Formula & Symmetry & System & Functional & Remark & Result \\
\hline
Ba2TlPCl2 & P-6m2 & (0001) in-plane biaxial strain of +4.5%, no out-of-plane cell relaxation & WC & - & calculated smallest direct gap 0.467 eV \\
La2AgAs2O & C2/m & - & PBEsol+D3(BJ) & doubtful: the gap is so narrow that the bands may be crossed or inverted & calculated smallest direct gap 0.126 eV \\
C7H5N & Pc & - & HSE06+D3 & - & calculated smallest direct gap 4.651 eV \\
AlScGe2O7 & C2 & - & DFT-HSE06 & - & calculated smallest direct gap 5.941 eV; hole effective mass (harmonic mean over directions) 3.359 mₑ \\
Li7TaO6 & R3 & - & WC & - & calculated smallest direct gap 4.760 eV \\
BaSrNH & Cm & (010) plane strained biaxially by +1% & HSE06@PBE & - & calculated smallest direct gap 2.906 eV \\
Ba2CdN2 & I4/mmm & +1% uniaxial deformation along [110] & HSE06@PBE & - & calculated smallest direct gap 1.192 eV \\
Sr3Sc2O6 & I4/mmm & - & optB88-vdW & - & calculated smallest direct gap 2.608 eV \\
BaAg2GeSSe3 & Cm & - & DFT-HSE06 & - & calculated smallest direct gap 1.614 eV \\
ordered MoS1.5Te0.25Se0.25 & P1 & - & GFN1-xTB (tight binding) & doubtful: it relaxed to a cell whose proportions differ from the given one's by over 8% & calculated smallest direct gap 1.338 eV \\
Be2HgZnTeSe3 & Cm & +1.6% biaxial strain in the (001) plane, other dimensions held & DFT-HSE06 & - & calculated smallest direct gap 1.402 eV \\
RbVN2 & Fd-3m & - & HSE03 & - & calculated smallest direct gap 1.116 eV \\
alpha-Mg2C3 & - & (001) plane strained biaxially by +2% & LMBJ & - & calculated smallest direct gap 2.999 eV \\
CH4N2Se & Pmc21 & - & DD-r2SCANH & - & calculated smallest direct gap 5.542 eV \\
Al4ZrGeS10 & Amm2 & - & MN12-SX & - & calculated smallest direct gap 1.409 eV \\
SiSe2 & P-3m1 & - & B1WC & - & calculated smallest direct gap 1.970 eV; median energy of optical transitions 6.046 eV \\